First-principles data

formula  system  functional  net spin on the atom (in its Voronoi cell) [electrons]
zircon (ZrSiO4)  vacancy–fluorine complex (VSi–FO), charge 0, spin 1/2, about Cs symmetry, nucleus: Si with 4 O at 1.62 to 1.64 Å, 4.33 Å from the atom with the most spin, mean of 2 alike  r²SCAN on HSE06 geometries  0.000